First-principles data

## Cr4NbTa [F-43m], Mn incorporated on the Ta sublattice (Mn(Ta)), substitution level 1/4
optB88-vdW results
substitution energy E_sub: 0.9 eV

## zinc-blende CuCl [F-43m], (110) surface, 7.5 Å film
HSE results
ionization potential (IP): 6.5 eV